First-principles data

At the DD-PBE0 on HSE06 geometries level, the point defect Al_Si in low quartz (SiO₂) (charge 0, spin 1/2, about C1 symmetry, nucleus: Si with 4 O at 1.59 to 1.67 Å, 1.67 Å from the atom with the most spin) (remark: HSE06, which gave the structure, may spread the hole too far) shows an integrated spin magnetization in the atom's Voronoi volume of -0.009 electrons.

At the PBE0-D3(BJ)//ωB97X-D3(BJ) level, the gas-phase dissociative electron attachment e⁻ + MoO2Cl(NH2) → MoO2Cl + NH2⁻ (remark: not checked against measurements) shows a reaction threshold energy from thermochemistry at 0 K of 3.35 eV.

According to r2SCAN+rVV10, a regular Al-O bond near the interface of amorphous Al2O3 on β-Ga2O3(-201) (1.7 Å into the amorphous Al2O3 from interface 1, total charge 0, reaction: among the atoms of Al-O + H2, a step that breaks Al-O and forms Al-H) (remark: one path at one site in one model; a more direct path may be much lower; an end point may not be fully relaxed; not checked against measurements) has a transition-state energy relative to the isolated neutral site and gas-phase H₂ of 2.46 eV.

According to rev-vdW-DF2, a δ-Ni₂Si(100) slab with one atom of its terminating Ni plane replaced by Ta (axes b < a < c) (remark: this method missed its lab check on pure metals; run without spin, though it may be magnetic; reference state: run without spin, though it may be magnetic) has an E_seg (vs. equivalent site 4.4 Å deep, negative when this site is preferred) of 0.55 eV.

According to harmonic transition-state theory on optB88-vdW//rev-vdW-DF2, the reaction AlH(CH3)* → AlH* + CH3* on Al/Rh-terminated RhAl(110) (remark: the same calculation in rev-vdW-DF2 missed its lab check on barriers; a bond is so stretched that an adsorbate may be little more than its pieces; the barrier may be far too high, as the path may not begin at the reactant's lowest pose) has a log10(k1/s⁻¹), forward step, T = 200 °C of -1.3, a log10(k1/s⁻¹), forward step, T = 300 °C of 1.0 and a log10(k1/s⁻¹), forward step, T = 400 °C of 2.7.

At the r2SCAN+rVV10 with HSE06 band edges level, the point defect Cu_In in ordered In₀.₇₅Al₀.₂₅As [P4̄3m, cubic] (an ordered alloy) (remark: this method missed its lab check) shows a q_max (stable charge states) of 0.00 e and a lowest stable charge state of -2 e.

According to RPBE//rev-vdW-DF2, the reaction Rh(CH2CHCH2)3(g) + 6 chd(g) → Rh(s) + 6 C6H6(g) + 3 CH3CHCH2(g) + 9/2 H2(g) (chd: 1,3-cyclohexadiene) (remark: this method missed its lab check, putting depositions too far uphill) has a reaction energy from total electronic energies of -3.96 eV, a ΔrG at 200 °C, pi = 1 bar for every gas of -9.02 eV, a ΔrG at 300 °C, pi = 1 bar for every gas of -9.87 eV and a ΔrG at 400 °C, pi = 1 bar for every gas of -10.73 eV.

According to harmonic transition-state theory on RPBE//rev-vdW-DF2, the reaction MoCp(CO)2(NO)* → Mo(cyclo[CCHCHCHCH])(CO)2(NO)* + H* on Mo(110) (remark: it probably has a faster way to split) has a log10(k1/s⁻¹), forward step, T = 200 °C of -10.5, a log10(k1/s⁻¹), forward step, T = 300 °C of -6.5, a log10(k1/s⁻¹), forward step, T = 400 °C of -3.6 and a log₁₀ of the surface reaction probability per collision from the gas phase at 300 °C of 0.0.

At the rev-vdW-DF2 level, CH₃C(O)CHC(CH₂)O* → CH₃CCHC(CH₂)O* + O* on Ni/Si-terminated NiSi(111) (remark: not checked against measurements) shows a reaction energy E_rxn, non-interacting separate adsorbates of -0.69 eV.

According to LAK on r2SCAN geometries, a Zn atom (neighbours O at 1.93, 2.10 and 2.13 Å; H at 1.62 Å; nearest metal Zn at 2.87 Å; 1.62 Å from the defect) at an O vacancy holding two H (charge +2; as one H on metal and a hydroxyl; the missing O was bonded to 3 Zn; nearest metals Zn at 1.8 Å, Zn at 2.2 Å, Zn at 2.5 Å, Zn at 3.2 Å and In at 3.7 Å) in a-InGaZnO₄ model prepared by cooling at 270 K/ps (remark: such values missed their lab check; a learned potential made the glass; the sign means little, as η is near 1) has a ⁶⁷Zn quadrupole coupling C_Q (eQV_zz/h) of -28.2 MHz and an electric field gradient asymmetry parameter of 0.93.

According to ωB97M-V/SMD//B3LYP-D4 with no outer waters, aqueous [In(C7H5O3)(OH)(H2O)4]⁺ (octahedral, singlet, ligand bound by 1 carboxyl O, protonated at phenolic O; ligand, in any protonation state: salicylate) has an energy of the highest occupied molecular orbital of -8.741 eV, a lowest unoccupied MO energy (orbital may be spatially diffuse) of 0.114 eV, an implicit solvation energy of -379.2 kJ mol⁻¹ and a total dipole moment (COM origin) of 14.34 D.

At the CCSD(T)//ωB97X-D3(BJ) level, the gas-phase dissociative electron attachment e⁻ + GaMe(OAc) → Ga(OAc) + CH3⁻ (remark: not checked against measurements) shows a reaction threshold energy from thermochemistry at 0 K of 1.00 eV.

According to r2SCAN, the point defect Oᵢ in wurtzite GaN [P6₃mc, hexagonal] (charge -2, atom: Ga with 1 O at 1.89 Å and 4 N at 2.02 to 2.05 Å, 1.9 Å from the defect) has a ground-state q_Bader(Ga) of 1.70 e and a change in Ga Bader charge relative to the perfect crystal of 0.09 e.

At the LC-ωPBE-D3(BJ)/SMD//B3LYP-D4 level, Si–Si bond scission by OH⁻ in water for the silicon model cluster SiH₂(OH)–Si(OH)₃ (3 further explicit waters, etchant at 1 mol/L, associative path) (remark: this method missed its lab check) shows a free energy of the pre-reaction complex with respect to the isolated reactants at 25 °C of -10.7 kJ mol⁻¹, a G(TS1) − ΣG(isolated reactants) at 25 °C (Si–O bond formation and 2 H transfers) of 19.5 kJ mol⁻¹, a relative Gibbs energy of intermediate 1 (adduct, 25 °C, separated reactants = 0) of 11.3 kJ mol⁻¹, a ΔG_TS2 (Si-Si breaking, T = 25 °C, relative to the free reactants) of 54.4 kJ mol⁻¹, a G(INT2) − G(separated reactants) at 25 °C (bond broken, new group on the center) of 28.0 kJ mol⁻¹ and a free energy of the third activated complex (H transfer) relative to the sum of the individual reactant free energies at 25 °C of 27.7 kJ mol⁻¹.

At the rev-vdW-DF2 level, the bond scission of adsorbed NH₂NH that gives NH₂N* and H* on nickel (111) (remark: not checked against measurements) shows a reaction energy E_rxn, non-interacting separate adsorbates of -0.19 eV.

At the r2SCAN+rVV10 level, a freestanding (100)-oriented Hf₀.₅Zr₀.₅O₂ thin film 6 cation layers thick, cut from the ferroelectric orthorhombic Pca2_1 phase (polar axis c, Hf and Zr in alternate planes, with 1 HF taken up on each face per 26 Å² cell) (remark: not checked against measurements) shows a surface energy σ (mean of both faces, relative to the crystal and free HF at 0 K) of 0.26 J/m^2, an energy with respect to the bulk monoclinic (P21/c) phase and isolated HF at 0 K of 108.1 meV per cation, a bulk energy of the parent phase with respect to monoclinic P21/c bulk of 38.7 meV per cation and a ΔE per adsorbed HF with respect to the clean film (negative when adsorption is favored) of -2.566 eV.

At the PBE0-D3(BJ)/SMD//B3LYP-D4 with no outer waters and a literature proton hydration energy level, the aqueous deprotonation with ligand loss [Ge(OH)₃(H₂O)₂]⁺ → [Ge(OH)₄] + H₂O + H⁺ (remark: the same calculation in ωB97M-V/SMD missed its lab check; the method's mean absolute error on like measurements is 4.1 log units) shows an acid ionization constant (pK_a) at 25 °C of -9.2.

According to HSE06, the point defect H_N in BN [F4̄3m, cubic] (charge -2, H relaxed off the site, like an interstitial beside a vacancy) (remark: from a small supercell, whose images affect the defect strongly) has an interatomic distance between H and the closest of the nitrogen atoms neighboring it or its unrelaxed position of 1.04 angstrom, a H–N bond-stretching force constant (closest N atom among the neighbours of H and of its original site) of 29.7 eV/Å², a distance r(H–N) for the 2nd to 3rd nearest of the N atoms adjacent to H or to its site before relaxation of 1.91 angstrom, a longitudinal force constant between H and each of the 2nd to 3rd nearest N atoms neighboring it or its starting site of -0.8 eV/Å², an interatomic distance between H and the closest of the boron atoms neighboring it or its unrelaxed position of 2.02 angstrom and a H–B bond-stretching force constant (closest B atom among the neighbours of H and of its original site) of 1.1 eV/Å².

According to B2GP-PLYP-D3(BJ)//ωB97X-D3(BJ), the gas-phase dissociative ionization e⁻ + SiCl2(SMe) → SiCl(SMe) + Cl⁺ + 2 e⁻ (remark: not checked against measurements) has a reaction threshold energy from thermochemistry at 0 K of 15.71 eV.

According to a mean-field microkinetic model on optB88-vdW//rev-vdW-DF2 (worse than guessing on published processes), IrAl deposition on IrAl(110) (Al/Ir termination) by two-step thermal ALD with Ir(CH₂CHCH₂)(CO)₃ dosed before AlH₃(N(CH₃)₃) (doses: 10 Pa for 2 s then 100 Pa for 10 s, with 5 s purges) (remark: this model missed its lab check; growth from the precursor alone may be false; the model has no sink for the precursor's carbon, so any that stays limits growth; the cycles deposit an excess of the co-reactant's metal, off the film's composition, with solid C favoured; the co-reactant alone keeps depositing its own metal) has a net Al GPC at 200 °C of 5100 atoms/nm² and a net Ir GPC at 200 °C of 0.23 atoms/nm².

According to PBEsol, La-doped wurtzite GaN with La on 8.33% of cation sites (stress-free, one quasi-random Ga44La4N48 cell) (remark: not checked against measurements) has a longitudinal acoustic velocity along c (open circuit) of 7.24 km s⁻¹.

According to HSE06 on r2SCAN+rVV10 geometries, C-substituted anatase TiO₂ (1 C on Ti sites per 8 formula units) (stress-free, space group P1) (remark: not checked against measurements) has a calculated band-gap energy of 3.63 eV.

According to r2SCAN with HSE06 band edges, Mg on Cu's site in Cu2O [Pn-3m] (with the pure elements as reservoirs) (remark: not checked against measurements) has an E_form (EF at midgap) of -1.78 eV and a most stable charge state with the Fermi level at midgap of 1 e.

According to RPBE//rev-vdW-DF2, an adlayer of atomic I on Ru(0001) (1.02 nm² cell) has a ΔEf per adsorbate at 6.9 nm^-2 vs. I2(g), mean of -1.50 eV, a ΔEf per adsorbate at 7.9 nm^-2 vs. I2(g), mean of -1.16 eV and a ΔEf per adsorbate at 8.8 nm^-2 vs. I2(g), mean of -0.90 eV.

At the rev-vdW-DF2 level, the reaction Mo(N(CH3)2)3(NH2)* → Mo(N(CH3)2)3* + NH2* on Mo/N-terminated β-Mo2N(001) shows a Mo-N bond length in the transition state (breaking bond) of 3.42 angstrom, a magnitude of the TS imaginary frequency with the slab atoms held fixed of 71 cm-1, a Bader charge on the adsorbate in the transition state (net) of -0.81 e and a ZPE correction to Ea,fwd of -0.07 eV.

At the optB88-vdW//rev-vdW-DF2 level, F adatom overlayer on Si-terminated TiSi₂(111) (C54 phase) (1.36 nm² cell) (remark: not checked against measurements; the surface itself rearranges) shows a ΔEf per adsorbate at 4.4 nm^-2 vs. F₂(g), mean of -4.04 eV, a ΔEf per adsorbate at 6.6 nm^-2 vs. F₂(g), mean of -4.01 eV and a ΔEf per adsorbate at 8.8 nm^-2 vs. F₂(g), mean of -4.02 eV.

At the HSE06 ΔSCF on r2SCAN+rVV10 geometries level, a surface Hf atom (bonded to 5 O, and to F of the adsorbate; 1.0 Å below the adsorbate-free surface's top heavy atom) beside reacted NF3 (split into NO (with O from the slab, with no bond to the surface) and 3 × F (on Hf)) on pristine (1̄11) facet of m-HfO₂ (coverage 0.76 per nm²) (remark: its lab check passed, but had no case like this; other products may be lower; less sure for a transition metal in a compound) shows a Hf 4f7/2 core-level shift with respect to the substrate line of 0.58 eV.

At the PBE0-D3(BJ)//ωB97X-D3(BJ) level, the gas-phase reaction Si(CH3)2(N(CH3)2)2 + cyclo[CH2SiH2CH2SiH2] → Si(CH3)2(N(CH3)2)(CH2SiH2CH2SiH2N(CH3)2) (second reactant: a molecular model of a carbosilane ring of two Si; surface modeled: a low-k organosilicate) (remark: not checked against measurements) shows a Δ‡H at 298 K (singlet PES, referenced to separated reactants) of 145.7 kJ mol⁻¹.

According to CCSD(T)//ωB97X-D3(BJ), the TeI + I⁻ channel of DEA to gaseous TeI₂ (remark: not checked against measurements) has a reaction threshold energy from thermochemistry at 0 K of -1.49 eV.

According to r2SCAN+rVV10, the removal of one surface atom as NH3(g) on AlN(10-10), with one NH2 on each top Al and one H on each top N, after adsorbing 8.6 HCl per nm² (0.93 nm² cell) (remark: not checked against measurements; an upper bound) has an energy cost of removal at the easiest site found, with any ligands abstracted from the surface of 0.70 eV.

At the optB88-vdW//r2SCAN+rVV10 level, the reaction RuO4 → RuO4* (in which the surface's Si-N bond parts) at a full inhibitor layer of benzenethiol (bound by PhSH + NH2* → C6H5S* + NH3; 3.4 per nm²), less one molecule per cell, on a-Si₃N₄ with 4.3 NH₂/nm² and 4.3 NH/nm² (1.16 nm² cell) (remark: not checked against measurements; its edge-sharing tetrahedra may be unusually reactive; one patch of a glass that a learned potential made; other bonds change too; the slab has a lower form) shows a reaction energy to the adsorbed products, relative to the separated reactants of 0.68 eV.

According to transition-state theory on r2SCAN+rVV10, the reaction [C6H5N]H* + Ru(EtCp)2 → [C6H5N]Ru(EtCp)* + EtCpH (Ru(EtCp)2 = bis(ethylcyclopentadienyl)ruthenium) at a full inhibitor layer of aniline (bound by aniline + OH* → C6H6N* + H2O; 4.5 per nm²), less one molecule per cell, on amorphous Al₂O₃ with 7.2 OH per 100 Å² of surface (1.11 nm² cell, gas at 10 Pa) (remark: not checked against measurements; a higher saddle may lie on the way; crowded by its periodic images; one patch of a glass that a learned potential made; the slab has a lower form; with estimated vibrations) has a log10 of the net rate per site in s⁻¹ at 150 °C, for this reaction in the absence of competing ones of -40.5, a log10 of the net rate per site in s⁻¹ at 250 °C, for this reaction in the absence of competing ones of -33.2 and a log10 of the net rate per site in s⁻¹ at 350 °C, for this reaction in the absence of competing ones of -28.3.